DFT results

formula; space group; functional; electronic DOS in a window of about ±0.2 eV centered on the Fermi energy [states/eV per atom]
AlBP2; No. 164; rVV10; 0.303